First-principles data

| Crystal | Space group | System | Method | Remark | Result | observed |
|---|---|---|---|---|---|---|
| (100)-oriented tetragonal SnGeO4 surface | P-421m | film thickness 4.6 Å | GGA-PBEsol | - | surface energy γ 0.86 J/m^2 | - |
| monoclinic Ga4AsPSb2 | Pm | Si replacing P, 1/4 substitution | MACE-MPA-0+D3(BJ) (machine-learned potential) | - | ΔE_sub 0.99 eV | - |
| magnesium monoxide (MgO) | - | (001) face, film thickness 8.4 Å | PW91 | - | surface energy γ 0.91 J/m^2 | surface energy = 1.2 J/m² ((001) face, extrapolated to 0 K) |
| (11-20)-oriented rhombohedral NaYbS2 surface | R-3m | film thickness 3.9 Å | GGA-PBEsol | 4f levels left out | E_vac − E_CBM 2.68 eV | - |
| rhombohedral Ti2Pt2GeSi | R3m | neutral vacancy on the Pt sublattice (next to 3 Ge, 1 Si and 4 Ti), cell size N_atoms = 24 | rev-vdW-DF2 | - | calculated largest spacing between adjacent energy levels near the Fermi level 0.741 eV; calculated electronic gap between occupied and empty levels 0.741 eV | - |
| monoclinic hafnium zirconate (HfZrO4) | Pc | (010) face, film thickness 10.5 Å | GGA-PBEsol | - | surface energy γ 1.48 J/m^2 | - |
| Sr2GaAl2Ge | Pmm2 | Zn substituting for Ga, 1 in 4 | RPBE | - | density of states within about 0.4 eV of the Fermi energy 0.421 states/eV per atom | - |
| (11-20)-oriented rhombohedral PbCdSeTe surface | R3m | film thickness 8.7 Å | revTPSS | doubtful: it includes the strain energy of another functional's geometry | surface energy γ 0.26 J/m^2 | - |
| Fe3Ga | - | (111) film, about 8 Å thick | r²SCAN+rVV10 | - | density of states within about 0.2 eV of the Fermi energy 0.684 states/eV per atom; spin polarization around the Fermi energy -55.69 %; maximum site-projected spin moment 2.853 Bohr magnetons | - |
| (110)-oriented chalcopyrite silver gallium disulfide surface | I-42d | film thickness 6.0 Å | r²SCAN+D4 | - | ionization potential 6.17 eV | - |
| CoNi2Si6 | I4/mmm | (100) surface, 5.7 Å film | GGA-PBE | - | density of states within about 0.2 eV of the Fermi energy 0.488 states/eV per atom | - |
| hexagonal In2SeS | P-6m2 | Si replacing In (next to 1 In and 3 Se), biaxial ε_∥ = +0.8% on (0001), 25% Si | HSE | doubtful: the step to a band edge, which was taken from another method's bands, may not hold here | calculated electronic gap between occupied and empty levels 0.000 eV | - |
| tetragonal AgCuIn4 | I422 | - | r²SCAN+D4 | - | formation energy per atom -0.01 eV per atom | - |
| tetragonal Hf2SiAs3 | P-4m2 | Zr replacing Hf, 25% Zr substitution | LDA | - | density of states within about 0.4 eV of the Fermi energy 0.302 states/eV per atom | - |
| monoclinic Nb4AsP3 | C2 | Hf replacing Nb (site 2 of 3), 12.5% Hf substitution | GGA-PBE | - | lattice parameter along the a axis 4.791 Å; unit-cell parameter b 11.61 Å; lattice constant c 4.792 Å; average distance from the dopant site to its 6 nearest neighbors 2.621 Å; change in cell volume per atom 1.689 % | - |
| AlGa3N4 | - | sheet | HSE | - | calculated band gap 3.62 eV | - |